compound & symmetry & case & functional & remark & result \\
\hline
cubic Al2 Co1 Ni1 & No. 225 & lattice fixed to that of NiAgAl$_2$ & GGA-PBEsol & - & density of states within about 0.2 eV of the Fermi energy 0.648 states/eV per atom; ⟨v$_F$⟩ 3.931 10⁵ m/s; spin polarization near the Fermi level -24.60 %; largest local spin magnetic moment μ$_{spin}$ 0.697 μ_B \\
tetragonal Au5 Hf1 Y4 & No. 123 & - & LAK & doubtful & density of states within about 0.2 eV of the Fermi energy 0.713 states/eV per atom \\
MoIr8 & I4/mmm & - & vdW-DF-cx & - & density of states within about 0.2 eV of the Fermi energy 0.782 states/eV per atom \\
orthorhombic C1 Si3 Sn4 & No. 38 & +0.5% (001) biaxial strain & r²SCAN & - & density of states within about 0.2 eV of the Fermi energy 0.085 states/eV per atom; E(ε) − E(0) 0.400 meV/atom; mean in-plane stress σ$_∥$ (positive = tensile) 0.577 GPa \\
hexagonal Co6 Cr1 V1 & No. 187 & - & rVV10 & - & density of states within about 0.2 eV of the Fermi energy 1.058 states/eV per atom \\
CoNi7 & P-6m2 & - & DFT-LDA & - & density of states within about 0.2 eV of the Fermi energy 1.662 states/eV per atom; spin polarization near the Fermi level -79.49 %; shear modulus (VRH average) 97.81 GPa; modulus of elasticity (Hill average) 260.1 GPa; C11 409.7 GPa; C12 190.8 GPa \\
tetragonal Cr1 Ir1 Pd6 & No. 123 & - & optB86b-vdW & doubtful & density of states within about 0.2 eV of the Fermi energy 1.406 states/eV per atom; spin polarization near the Fermi level 20.93 %; largest local spin magnetic moment μ$_{spin}$ 2.965 μ_B \\
TaMoAuAl5 & Pmm2 & +1% biaxial strain in the (100) plane, other dimensions held & HSE & - & density of states within about 0.2 eV of the Fermi energy 0.229 states/eV per atom; E(ε) − E(0) 3.181 meV/atom; mean in-plane stress σ$_∥$ (positive = tensile) 3.180 GPa \\
YZnSn2 & P4/nmm & +1.2% uniaxial strain along [100] & vdW-DF2 & - & density of states within about 0.2 eV of the Fermi energy 0.417 states/eV per atom \\
Ti2Rh & I4/mmm & at 5 GPa & vdW-DF3-opt2 & - & density of states within about 0.2 eV of the Fermi energy 0.459 states/eV per atom; ⟨v$_F$⟩ 4.252 10⁵ m/s \\
RbAg3Cl6 & Cmmm & - & WC & - & density of states within about 0.2 eV of the Fermi energy 0.390 states/eV per atom \\
hexagonal Al1 Ir1 Lu1 & No. 189 & - & r²SCAN & - & density of states within about 0.2 eV of the Fermi energy 0.582 states/eV per atom \\